First-principles data

Mo(PF3)3 adsorbed on Si-terminated Mo3Si(110) by RPBE//rev-vdW-DF2 (remark: the same calculation in rev-vdW-DF2 missed its lab check) => E_f (vs. Mo(s), HF(g), PH3(g), H2(g)) -4.51 eV
hydroxylated α-cristobalite SiO2(101) (4.9 OH/nm², single silanols), etch step (*O)SiF3 + HBr(g) → *OH + SiBrF3(g) (HBr breaking the last Si-O back bond; once the site has reacted with 2 HF), 1.63 nm² cell by r2SCAN+rVV10 (remark: the saddle covers only a later part of the step) => zero-point correction to the activation barrier (from the start of the path) 0.02 eV, ZPE correction to the transition-state energy relative to the separated reactants 0.09 eV
rutile GeO2 [P42/mnm], vacancy of Ge, charge -2, spin 1, about Ci symmetry, nucleus: Ge with 6 O at 1.85 to 1.90 Å, 1.9 Å from the atom with the most spin, mean of 2 alike by r2SCAN on HSE06 geometries => CQ(⁷³Ge) 12.1 MHz, Voronoi spin population of the atom -0.009 electrons
pair of neutral Sn and Au atoms in vacuum, lowest electronic state found, relative to the separate atoms by scalar-relativistic ωB97M-V (remark: not checked against measurements) => pair interaction energy at an interatomic distance of 1.5 Å 36.02 eV, pair interaction energy at an interatomic distance of 1.6 Å 22.22 eV, pair interaction energy at an interatomic distance of 1.8 Å 7.318 eV, pair interaction energy at an interatomic distance of 2 Å 1.023 eV, pair interaction energy at an interatomic distance of 2.2 Å -1.490 eV, pair interaction energy at an interatomic distance of 2.4 Å -2.328 eV
H on O's site in a stack of amorphous HfO2 and amorphous SiO2 between TiN(001) electrodes with 1.7 more O per nm², 2.1 Å from the electrode's outer plane at interface 1 (with the amorphous HfO2), at a site bonded to 2 Hf + 1 Ti, 8.6×10¹³ per cm² by HSE06 hybrid DFT (remark: one site in one model) => electrons donated by the defect to the electrode (Bader) 0.48, Bader charge of the H atom -0.65 e
Mo(111) surface reaction H* + AlI* → HI* + Al* by harmonic transition-state theory on r2SCAN+rVV10//rev-vdW-DF2 (remark: the same calculation in rev-vdW-DF2 missed its lab check on barriers; only an estimate, as no saddle converged) => log10(kf/s⁻¹) at 200 °C, per site at unit coverages -11.1, log10(kf/s⁻¹) at 300 °C, per site at unit coverages -6.8, log10(kf/s⁻¹) at 400 °C, per site at unit coverages -3.8, lg(k_rev/s⁻¹) at 300 °C, site-normalised, unit coverages 9.1
bare Si(100) in the p(2×2) buckled-dimer reconstruction, C atom (in C9H17HfN2; bonded to H, 2 C and Hf; one of 5 alike) of the adsorbed product of the step HfCp(NMe2)3 → Hf(C5H5)(NMe2)2* + NMe2*, coverage 0.85 per nm² by r2SCAN on r2SCAN+rVV10 geometries (remark: the product may have lower forms) => Bader effective charge of carbon in the ground state -0.24 e, Bader charge of C with the core hole (hole charge included) -1.28 e, gain in QTAIM electron population of the adsorbate due to the core hole (exaggerates the charge transfer) 0.26, max–min spread in initial-state C 1s chemical shifts among like atoms 0.22 eV
bare (111) face of copper, reaction HfCp(OMe)3 → C8H13HfO3* + H* (by C-H scission; HfCp(OMe)3 = (cyclopentadienyl)trimethoxohafnium), 0.88 nm² cell by r2SCAN+rVV10 (remark: crowded by its periodic images) => Bader charge of the reacting C atom at the transition state -0.39 e, Bader charge of the reacting H atom at the transition state -0.11 e